Computed values

With r²SCAN, we obtain for Ta3WRu in Cmcm an unscreened intraband plasma energy of 4.43 eV, a smallest eigenvalue of the unscreened plasma frequency tensor of 3.63 eV, a solar absorptance of an opaque sample of 39 %, a visible light transmittance of a 10 nm film of 11 % and a mean imaginary dielectric constant ε₂ due to interband transitions at wavelengths of 800 to 2500 nm of 36.
With r²SCAN, we obtain for Ag5MgCa2 in I4/mmm, no. 139 a λ_dip (reflectance) of 540 nm and a dip reflectance of 60 %.